{"formula": "Hf substituting for In near the a-HfO2/a-In2O3 interface", "case": "3.0 Å into the amorphous In2O3 from interface 1, at a site bonded to 6 O, Fermi level at the VBM of amorphous In2O3, against hcp Hf and tetragonal In", "xc": "HSE", "remark": "one site in one model; includes a wider rearrangement of the stack; not converged with the cell's size; a hybrid's energy for a metal is a doubtful reference; not checked against measurements", "defect formation energy in charge state +3 [eV]": -10.69}
{"formula": "amorphous In-Ga-O (In:Ga = 1:5) containing one interstitial O2 molecule", "case": "at a site beside a void where it rests at charge 0 as a triplet O2 molecule, with O bonded to no metal, and O bonded to no metal, Fermi level at the conduction band minimum, against O2 gas", "xc": "HSE06 (relaxed in HSE06)", "remark": "a learned potential made the glass; not checked against measurements, and a related check on crystals missed; without dispersion; one site in one model", "formation energy in charge state 0 [eV]": 0.63, "formation energy in charge state -1 [eV]": -0.59, "formation energy in charge state -2 [eV]": -1.28}
{"formula": "Rh(100) slab carrying adsorbed Rh(cyclo[CH2CHCHCHCHCH])", "xc": "rev-vdW-DF2", "remark": "this method missed its lab check; a bond is so stretched that an adsorbate may be little more than its pieces", "energy of formation from Rh(s), CH4(g) and H2(g) [eV]": 4.75}
{"formula": "a Ga vacancy near the interface of SiO2 on the polar faces of Al0.25Ga0.75N", "case": "5.8 Å into the Al0.25Ga0.75N from interface 1, the metal face, (0001), of Al0.25Ga0.75N against SiO2, at a site bonded to 4 N, Fermi level at the VBM of Al0.25Ga0.75N, against α-Ga", "xc": "HSE", "remark": "one site in one model; a broken-symmetry spin state; a hybrid's energy for a metal is a doubtful reference; not checked against measurements", "defect formation energy in charge state +1 [eV]": 6.88}
{"formula": "one F atom replacing one O atom in amorphous In-Ga oxide (In:Ga atomic ratio 1:1)", "case": "mean over 7 sites with 1 In + 1 Ga around the defect's anion, Fermi level at the conduction band minimum, against ½F2 and ½O2", "xc": "HSE", "remark": "a learned potential made the glass; not checked against measurements; some sites trap no further electrons", "formation energy in charge state +1 [eV]": -0.84}
{"formula": "PF adsorbed on the Si-terminated Mo5Si3(110) surface", "xc": "RPBE//rev-vdW-DF2", "remark": "the same calculation in rev-vdW-DF2 missed its lab check", "formation energy w.r.t. HF(g) + PH3(g) + H2(g) [eV]": -0.80}
{"formula": "SiH3SiHSiH3 adsorbed on Si-terminated IrSi(011) (axes b < a < c) precovered with 2.5 CH2CHCH2 per nm²", "case": "1.57 nm² cell", "xc": "r2SCAN+rVV10//rev-vdW-DF2", "remark": "the same calculation in rev-vdW-DF2 missed its lab check on clean surfaces; the layer rearranges into a higher form than its reference, and a lower one may exist; an adsorbate has partly split", "E_f (vs. SiH4(g), H2(g)) [eV]": -1.19}
{"formula": "Si(CH3)2(N(C(CH3)(NCH3))(CH3)) adsorbed on the (0001) surface of cobalt", "xc": "r2SCAN+rVV10//rev-vdW-DF2", "remark": "the same calculation in rev-vdW-DF2 missed its lab check", "ΔE_form (ref. CH4(g), NH3(g), SiH4(g), H2(g)) [eV]": 2.99}
{"formula": "OH on F/Ir(211) at an F precoverage of 14.6 atoms/nm²", "case": "1.09 nm² cell", "xc": "optB88-vdW//rev-vdW-DF2", "remark": "the same calculation in rev-vdW-DF2 missed its lab check on clean surfaces; the layer rearranges into a higher form than its reference, and a lower one may exist; the layer has a lower arrangement that the search missed", "E_f (vs. H2O(g), H2(g)) [eV]": 0.30, "adsorption energy relative to that on the clean surface (positive = destabilized) [eV]": 1.01}
{"formula": "hydrogen adatom on Al-terminated Al3Ti(110) bearing 17.1 preadsorbed hydrogen atoms per square nanometre", "case": "1.4 nm² cell", "xc": "optB88-vdW//rev-vdW-DF2", "remark": "the same calculation in rev-vdW-DF2 missed its lab check on clean surfaces; the search may have missed a lower arrangement of the layer", "formation energy with H2(g) as the reference state [eV]": -0.03, "adsorption energy relative to that on the clean surface (positive = destabilized) [eV]": 0.10}
{"formula": "interstitial O near the interface of Al2O3 on GaN(0001)", "case": "0.0 Å into the GaN from interface 2, the N face, (000-1), of GaN against Al2O3, bonded to 3 Ga at charge +2, bonded to 3 Al at charge -2, Fermi level at the VBM of GaN, against O2 molecules", "xc": "HSE", "remark": "one site in one model; not checked against measurements", "defect formation energy in charge state 0 [eV]": 0.75}
{"formula": "Ni(CH3C(CH2)CH3)Cl adsorbed on Al-terminated NiAl(100)", "xc": "RPBE//rev-vdW-DF2", "remark": "the same calculation in rev-vdW-DF2 missed its lab check; a bond is so stretched that an adsorbate may be little more than its pieces", "formation energy ΔEf with respect to solid nickel and gaseous CH4, HCl and H2 [eV]": 1.36}
{"formula": "NH2* on Ru(0001) bearing 3.1 pre-adsorbed N,N′-dimethylacetamidinate (Me-amd) ligands per nm²", "case": "1.59 nm² cell, Me-amd: N,N'-dimethylacetamidinate", "xc": "rev-vdW-DF2", "remark": "this method missed its lab check on clean surfaces", "E_f (vs. NH3(g), H2(g)) [eV]": -0.41}
{"formula": "MoBr2 on Br/Mo(110) at an Br precoverage of 6.2 atoms/nm²", "case": "1.12 nm² cell", "xc": "r2SCAN+rVV10//rev-vdW-DF2", "remark": "the same calculation in rev-vdW-DF2 missed its lab check on clean surfaces", "energy of formation from Mo(s), HBr(g) and H2(g) [eV]": -1.46, "adsorption energy relative to that on the clean surface (positive = destabilized) [eV]": 1.99}
{"formula": "an O vacancy near the interface of amorphous La2O3 on amorphous HfO2", "case": "4.5 Å into the amorphous La2O3 from interface 2, at a site bonded to 4 La, Fermi level at the VBM of amorphous La2O3, against O2 molecules", "xc": "r²SCAN", "remark": "one site in one model; not converged with the cell's size; a lower structure may be missing; not checked against measurements", "defect formation energy in charge state +2 [eV]": 0.98}
{"formula": "HfCp(NH)Cl2 adsorbed on Hf/N-terminated HfN(100)", "xc": "r2SCAN+rVV10//rev-vdW-DF2", "remark": "the same calculation in rev-vdW-DF2 missed its lab check", "formation energy relative to Hf(s), CH4(g), HCl(g), NH3(g) and H2(g) [eV]": -2.25}